DFT results

With hybrid DFT (HSE06), we obtain for Se_Si–V_Si in diamond cubic Si (charge -1, spin 1/2, about Cs symmetry, nucleus: Se with 3 Si at 2.43 Å, part of the defect, 3.61 Å from the atom with the most spin) (remark: sensitive to the k-mesh; rough, as it's sensitive to the k-mesh; the isotropic part lacks core polarization; in a test radical the isotropic part was over 25% off the all-electron value) a principal ⁷⁷Se hyperfine coupling constant (smallest in magnitude) of -12.5 MHz, an intermediate-magnitude principal value of the ⁷⁷Se hyperfine tensor of -12.6 MHz and a principal ⁷⁷Se hyperfine coupling constant (largest in magnitude) of -14.0 MHz.